crystal & symmetry & system & method & ionization energy [eV] \\
\hline
orthorhombic BaCaCdPAs(100) surface & Cmc2$_{1}$, no. 36 & 8.7 Å slab & DFT-r2SCAN & 3.78 \\